First-principles data

Compound & Theory & Remark & Upper bound on log10(k∞/s⁻¹) at 200 °C & Upper bound on log10(k∞/s⁻¹) at 300 °C & Upper bound on log10(k∞/s⁻¹) at 400 °C \\
\hline
gas-phase reaction TeH(NMe2) → TeH + NMe2 & a collision-limit estimate on r2SCAN-D4//PBE0-D3(BJ) & not checked against measurements; spin-orbit coupling is treated only roughly & 2.2 & 4.9 & 6.8 \\
gas-phase reaction InCl3(OMe2) → InCl3 + Me2O & a collision-limit estimate on ωB97M-V//PBE0-D3(BJ) & not checked against measurements & 6.6 & 8.5 & 9.8 \\
gas-phase reaction ZrCp2H2 → ZrCp2H + H & a collision-limit estimate on r2SCAN-D4//PBE0-D3(BJ) & not checked against measurements & -13.7 & -8.3 & -4.5 \\
gas-phase reaction [FeCl3]2 → 2 FeCl3 & a collision-limit estimate on PBE0-D3(BJ) & not checked against measurements; a ground state's spin is unsure & 3.6 & 6.4 & 8.4 \\
gas-phase reaction Zn(MeCp)2 → Zn(MeCp) + MeCp & a collision-limit estimate on r2SCAN-D4//PBE0-D3(BJ) & not checked against measurements & -5.3 & -0.8 & 2.3 \\
the gas-phase reaction Hf(nPr)4 → Hf(nPr)3 + nPr & a collision-limit estimate on ωB97M(2)//PBE0-D3(BJ) & not checked against measurements & -15.6 & -9.2 & -4.8 \\
gas-phase reaction RuCpH(CO)2 → RuCp(CO)2 + H & a collision-limit estimate on r2SCAN-D4//PBE0-D3(BJ) & not checked against measurements & -17.2 & -11.3 & -7.1 \\
the gas-phase reaction Zn(CF3)2 → Zn(CF3) + CF3 & a collision-limit estimate on CCSD(T)//PBE0-D3(BJ) & not checked against measurements & -14.7 & -8.7 & -4.6 \\